Computed values

According to one-shot HSE06 on r2SCAN+rVV10 orbitals and geometries, a substrate-free HfO2 film 6 cation layers thick, cut parallel to the (-111) plane of the monoclinic P21/c crystal (bare, doped with 1 Al for Hf and 1 interstitial H per 44 Å² cell, dopants in the outermost cation layer) (remark: not checked against measurements) has a reaction energy for Al doping that consumes corundum and H2O and yields monoclinic HfO2 of -0.128 eV per Al. At the one-shot HSE06 on r2SCAN+rVV10 orbitals and geometries level, a free-standing (101) film of 6 cation layers cut from tetragonal (P42/nmc) ZrO2 (indexed on a 3.6 × 3.6 × 5.2 Å cell, bare, doped with 2 Al for Zr and 1 O vacancy per 45 Å² cell, dopants in the second cation layer) (remark: not checked against measurements) shows a solution energy relative to corundum and monoclinic ZrO2 of 0.589 eV per Al.